compound; space group; method; remark; electron band mass [m_0]
scandium indium yttrium nitride Sc₂InYN₄; R3m; mTASK; -; 0.45
BrF₂Rb; P6₃/mmc; r2SCAN meta-GGA; -; 1.14
Ba₆GeO₈; Fm-3m; DFT (PBEsol); -; 0.39
Ge2AlTaO6; Pmm2; DFT (PBEsol); -; 0.39
GeHfO3; R3m; DFT (PBEsol); -; 0.62
Y2In2AlN5; R-3m; WC; -; 0.38
ordered In₀.₇₅Ga₀.₂₅Se₀.₅S₀.₅; Cm; DFT-LDA; doubtful; 0.22
Ca₂SSe₂Sr; Immm; DFT-LDA; doubtful; 0.37
sodium gallium tin sulfide NaGaSnS₄; I-4; mBEEF; -; 0.51
O₆PbSSr; P312; r2SCAN+rVV10; -; 0.45
Ba2Cu2O3; C2/m; rev-vdW-DF2; -; 0.86
CdGeK₂Se₄; I-42m; PBEsol+D3; -; 0.52
silver sodium tantalum oxide Ag₂NaTa₃O₉; P-3m1; r2SCAN meta-GGA; doubtful; 0.44
yttrium indium gallium nitride Y₂In₂GaN₅; R-3m; TASK; -; 0.19
As₃In₆P₂Sb; P-4m2; HISS; -; 0.06
beryllium magnesium selenide BeMgSe₂; P-4m2; DFT-LDA; -; 0.51
ordered PbHf₀.₅Ti₀.₅O₃; Imm2; optB86b-vdW; -; 0.39
B2NP; I-42d; GLLB-SC; doubtful; 0.38
Zn3SeTe2; P63mc; r2SCAN+D4; -; 0.14
K2HgSe; Fm-3m; vdW-DF2; -; 0.36
ordered Mg₀.₇₅Zn₀.₂₅S₀.₅Te₀.₅; R3m; DFT (PBEsol); -; 0.20
titanium vanadium bromide TiVBr₆; P-31m; r2SCAN+D3(BJ); doubtful; 1.28
Cs2CaCd2S4; C2/m; r2SCAN meta-GGA; -; 0.31
As₂BaMg₂O₈; R-3; DFT (PBEsol); -; 0.43